DFT results

According to r2SCAN, Cu_Al in V₂AlC MAX phase (25% Cu) has a lattice parameter a of 2.882 Å, a c of 13.00 Å, an average distance from the impurity site to the 12 nearest atoms of 2.762 Å and a volume change per atom of -1.163 %.

According to PBEsol, Pt_Ir in CrIr₃ (Pm3̄m) (1 in 24) has a lattice parameter a of 3.780 Å, an average distance from the impurity site to the 12 nearest atoms of 2.689 Å and a volume change per atom of 0.253 %.